Calculated properties

According to r2SCAN meta-GGA, GaCr(BO3)2 (R-3) has a density of 4.61 g/cm³, an energy above competing phases of 1 meV/atom and a cohesive energy of 6.01 eV/atom.

According to r2SCAN+rVV10, LiCd2InS4 (Cm, monoclinic) has a volume of 23.8 Å³/atom.

According to r2SCAN meta-GGA, the (101) RhGe surface (Pnma, orthorhombic) has a surface energy of 1.56 J/m2.

According to r2SCAN, against HSE06's band edges, lithium at the aluminum position (Li_Al) in Zn2AlO2N (Cmc2_1, orthorhombic) has a defect's donor level, below the conduction-band bottom of 2.20 eV, a defect's acceptor level, above the valence-band top of 1.79 eV and a defect's deepest level, from the nearer band edge of 1.52 eV.

According to r2SCAN meta-GGA, Hf6ON (R-3, rhombohedral) has a surface energy of the lowest termination of the easiest face of 1.59 J/m² and a work function of the lowest termination of the easiest face of 3.87 eV.

According to a search for surface states (r2SCAN), Ba8Ti3Nb4O24 (P-3m1, trigonal) (remark: the crystal distorts in a learned potential) has a computed part of the gap that surface states fill of 0.02 eV, a computed reach of filled surface states into the gap of 0.02 eV and a computed reach of empty surface states into the gap of 0.00 eV.

According to r2SCAN+rVV10, the (011) surface of Y3Pd2Ag3 (Cmcm) has a work function of 3.89 eV.

At the r2SCANh level, Rb2NiAs2 (Cmcm, orthorhombic) shows a volume of 29.0 Å³/atom.